First-principles data

formula  space group  functional  bulk modulus [GPa]
monoclinic Pt2Te2SeS  Pm, No. 6  PET-MAD-S 1.6 (machine-learned potential)  39
monoclinic Ga2AlNAs2  Pm, No. 6  MACE-MPA-0 (machine-learned potential)  71
orthorhombic Pb3Hf3N8  Imm2, No. 44  DFT-PBE  150
trigonal Zn6S3Se2Te  P3m1, No. 156  Stillinger-Weber (force field)  94